DFT results

hybrid DFT (HSE06) predicts that KIF₂ [P6₃/mmc] (-1.5% biaxial strain in the (10-10) plane) has a unit cell dimension c of 12.43 angstrom, a mass density of 3.220 g/cm3, a mean distance to the closest neighbouring atom of 2.257 angstrom, a distance from potassium to the closest atom in its first coordination shell of 2.734 angstrom, a maximum first-shell K–neighbour separation r_max of 2.767 angstrom and a strain along the (10-10) plane normal of 1.420 %.
DFT (r2SCAN) predicts that HgCdC4N4S4 [I-4] (remark: doubtful: two programs disagree under PBEsol) has a unit cell dimension c of 4.240 angstrom. As measured, it has a = 11.49, c = 4.25 Å (single crystal, X-ray diffraction).